DFT results

At the DFT (PBEsol) level, a (10-10) slab of SnIn<sub>6</sub>Au<sub>2</sub> (P-3m1) (16.1 Å film) (remark: doubtful) shows an average DOS within approximately ±0.2 eV of the Fermi level of 0.340 states/eV per atom.